r2SCAN meta-GGA predicts that S trapped at a vacancy of Si in Ti5Si3 [P63/mcm] (remark: not checked against measurements) has a log10 of the vacancies per host atom needed to trap half of the S (100 °C) of -25.6, a log10 of the vacancies per host atom needed to trap half of the S (400 °C) of -14.8 and a log10 of the vacancies per host atom needed to trap half of the S (800 °C) of -9.7.
r2SCAN+rVV10 on rescaled r2SCAN geometries gives S trapped at a vacancy of Ru in RuO2 [#136] (remark: not checked against measurements; run without spin, though r2SCAN would give the crystal moments) a log10 of the vacancies per host atom needed to trap half of the S (100 °C) of -65.5, a log10 of the vacancies per host atom needed to trap half of the S (400 °C) of -36.6 and a log10 of the vacancies per host atom needed to trap half of the S (800 °C) of -23.3.
RPBE on rescaled r2SCAN geometries gives S trapped at a vacancy in Ti [P63/mmc] (remark: not checked against measurements) a log10 of the vacancies per host atom needed to trap half of the S (100 °C) of -17.8, a log10 of the vacancies per host atom needed to trap half of the S (400 °C) of -10.3 and a log10 of the vacancies per host atom needed to trap half of the S (800 °C) of -6.9.
r2SCAN+rVV10 on rescaled r2SCAN geometries predicts that S trapped at a vacancy of V in VSi2 [P6222] (remark: not checked against measurements) has a log10 of the vacancies per host atom needed to trap half of the S (100 °C) of -50.7, a log10 of the vacancies per host atom needed to trap half of the S (400 °C) of -28.7 and a log10 of the vacancies per host atom needed to trap half of the S (800 °C) of -18.5.
PBEsol on rescaled r2SCAN geometries predicts that S trapped at a vacancy in Ta [#136] (lowest-energy Ta site) (remark: not checked against measurements; includes the vacancy's move to another kind of site) has a log10 of the vacancies per host atom needed to trap half of the S (100 °C) of -44.2, a log10 of the vacancies per host atom needed to trap half of the S (400 °C) of -24.7 and a log10 of the vacancies per host atom needed to trap half of the S (800 °C) of -15.7.